{"compound": "(101) surface of α-cristobalite SiO2 with 4.9 Q³ silanols/nm²", "system": "band of the Si-H stretch of SiH bonded to two N and O (one mode per cell) at the reacting site after the step Hf-O-H* + SiH(NMe2)3 → Hf-O-SiH(NMe2)2* + HNMe2 (earlier: HfCl4 binds at O-H and loses Cl as HCl, then H2O replaces the grafted group's Cl with OH, releasing HCl (three times)), 1.6 nm² supercell", "method": "DFT (PBEsol)", "remark": "not checked against measurements; the product may have lower forms; rough, from few k-points", "infrared intensity (per cell, summed over both in-plane directions) [km/mol]": 42}
{"compound": "Al vacancy in the near-interface region of SiO2 on polar-face Al0.25Ga0.75N", "system": "d = 5.9 Å from interface 1 on the Al0.25Ga0.75N side, metal-polar Al0.25Ga0.75N (0001) contacting SiO2, 4×N coordination", "method": "HSE06 hybrid DFT", "remark": "one site in one model", "net spin moment (charge state -2) [μB]": 1, "shortest distance across the vacancy, N-N (charge state -2) [Å]": 3.53, "largest Hirshfeld spin of one atom, on N (charge state -2) [μB]": 0.74}